Simulation summary

Calculations on the reaction TiCpCl3* + Al* → TiCpCl2* + AlCl* on Al-terminated Al3Ti(110) with optB88-vdW//rev-vdW-DF2 (remark: this method puts whole depositions too far uphill) yield a reaction energy (each species adsorbed separately) of -1.03 eV.

With r²SCAN+rVV10, we obtain for the reaction N-H* + Ru(PhEt)(Et-chd) → N-Ru(Et-chd)(PhEt·H)* (Ru(PhEt)(Et-chd) = (1-ethyl-1,4-cyclohexadiene)(ethylbenzene)ruthenium) at a full inhibitor layer of butanal (bound by butanal → C4H8O*; 0.9 per nm²) on amorphous Si3N4 surface with 4.3 NH2 nm⁻² and 4.3 NH nm⁻² (in-plane cell area 1.16 nm²) (remark: not checked against measurements; its edge-sharing tetrahedra may be unusually reactive; one patch of a glass that a learned potential made; the slab has a lower form) a reaction energy (from the separated reactants to the adsorbed products) of 0.26 eV.

With RPBE//rev-vdW-DF2, we obtain for OH(a) → H(a) + O(a) on the (111) face of iridium precovered with oxygen at 5.8 atoms/nm² (slab cell with a surface area of 1.03 nm²) (remark: not checked against measurements) a reaction energy (each species adsorbed separately) of 0.36 eV.

Calculations on the reaction Mo(CO)6 → Mo(CO)5* + CO at a full inhibitor layer of acetic acid (bound by AcOH + OH* → C2H3O2* + H2O; 5.4 per nm²) on amorphous Al2O3 surface bearing 7.2 OH groups per nm² (in-plane cell area 1.11 nm²) with rev-vdW-DF2//r²SCAN+rVV10 (remark: not checked against measurements; a surface atom is drawn up, over an unknown barrier; one patch of a glass that a learned potential made; the reference layer relaxed to a lower form; the slab has a lower form) yield a reaction energy (from the separated reactants to the adsorbed products) of 1.34 eV and a reaction energy (from the separated reactants to the separated products) of 1.50 eV.